{"compound": "InGaZnO4 (amorphous, low density, 5.24 g/cm³)", "system": "Zn atom (bonded to 4 O; to 5 O without the defect; 3.66 Å from the defect) at an O vacancy (charge 0; the missing O was bonded to 1 In, 1 Ga and 1 Zn; nearest metals Ga at 1.5 Å, In at 1.9 Å, Zn at 3.0 Å, Zn at 3.4 Å and Zn at 3.7 Å)", "method": "LAK on r²SCAN geometries", "remark": "such values missed their lab check; a learned potential made the glass", "⁶⁷Zn quadrupole coupling C_Q (eQV_zz/h) [MHz]": -20.8}